Computed values

| formula | space group | theory | E_form [eV/atom] |
|---|---|---|---|
| Y₃Mg₂N₄Cl | R-3m | DFT (r2SCAN) | -1.71 |